1. KNaGeF6 [F-43m], (1 1 0) surface, 5.9 Å thick film: PBE IP 8.30 eV
2. Pd-Au compound PdAu [R-3m], V_Au× center, in-plane biaxial strain of +0.8%, (0001) orientation (pseudocubic {111}), 32-atom simulation cell: PBEsol average outward displacement of the defect's nearest neighbors -0.050 angstrom, largest atomic shift in the host crystal 0.069 angstrom
3. α-tungsten monoboride [I4_1/amd]: PBE DOS within ~0.4 eV of EF 0.301 states/eV per atom
4. ordered Sn0.2Si0.8C [P3m1], Nb_Sn center, on 1 of 4 sublattice sites: PBE calculated widest band gap in the vicinity of the Fermi level 1.155 eV, calculated E_LUMO − E_HOMO 0.000 eV
5. Ti2Sn2S7Se [P3m1], V_Ti× center (next to 6 S), 36-atom cell, chemical potentials of the pure elements: PBE+D3(BJ) defect formation enthalpy ΔHf 5.35 eV
6. orthorhombic PdS2 [Pbca], neutral S vacancy, 24-atom cell: LDA DOS within ~0.4 eV of EF 0.291 states/eV per atom
7. ordered Si0.875Ge0.125 [Cm], Ge_Si× center (site 7 of 7), 32-site supercell: PBE0@PBE calculated widest band gap in the vicinity of the Fermi level 1.539 eV, calculated E_LUMO − E_HOMO 1.539 eV
8. AlIn4GaTe3Se3, sheet: revPBE (remark: doubtful: it includes the strain energy of another functional's geometry) alloy formation energy referenced to the corresponding In5GaTe3Se3 and Al5GaTe3Se3 sheets 0.661 meV/atom